Computed values

ScIn7 [P4/mmm]
functional: DFT-r2SCAN
ρ: 7.17 g/cm^3
E_coh: 2.75 eV atom⁻¹
Fermi-level density of states: 0.52 per eV per atom

Rb2AgCl4 [I4/mmm]
functional: DFT-HSE06
volume: 30.1 A^3/atom

KH4BO4 [I-4]
functional: DD-r2SCANH
calculated band gap: 10.19 eV

RbNaIrO4 [P2/c]
functional: DFT-r2SCAN
calculated band gap: 0.93 eV

MnSn2O6 [P42/mnm]
functional: r2SCAN+U
maximum magnetic moment on an individual atom: 2.66 μ_B
magnetization: 0.35 T
energy gain of the FM state over the most stable alternative spin configuration: 3 meV per magnetic atom

cesium hexafluorobismuthate [R-3]
functional: DFT-r2SCAN
bulk modulus: 15 GPa

CsMnP [P4/nmm]
functional: DFT-r2SCAN
ρ: 3.22 g/cm^3
energy relative to competing phases: -99 meV/atom
E_coh: 3.09 eV atom⁻¹
Fermi-level density of states: 0.47 per eV per atom

thorium pyrophosphate [C2/c]
functional: DD-r2SCANH with spin-orbit coupling
smallest vertical gap relative to the band gap E_g, both from DD-r2SCANH: 0.00 eV

UMnB4 [Pbam]
functional: DFT-r2SCAN
maximum magnetic moment on an individual atom: 2.42 μ_B
magnetization: 0.00 T
spin polarization ratio at the Fermi energy (absolute value): 0.0 %

lutetium oxychloride [P4/nmm]
functional: DFT-HSE06
volume: 18.7 A^3/atom

Ca2Zr3O8 [Pm], spin-paired calculation
functional: DFT-r2SCAN
calculated band gap: 4.22 eV

Ag2SrO2 [I41/amd]
functional: DFT-PBE
ρ: 6.39 g/cm^3
energy relative to competing phases: 44 meV/atom
E_coh: 3.72 eV atom⁻¹

Mg3Rh3PtBi [R-3m]
functional: DFT-r2SCAN
total magnetic moment per atom: 0.00 μB/atom

HfFe4As2 [P42/mnm]
functional: DFT-r2SCAN
volume: 13.9 A^3/atom

InGa3N4 [Pmn21]
functional: DFT-HSE06
total magnetic moment per atom: 0.00 μB/atom

ZrPtGe [Pnma]
functional: DFT-PBE
total magnetic moment per atom: 0.00 μB/atom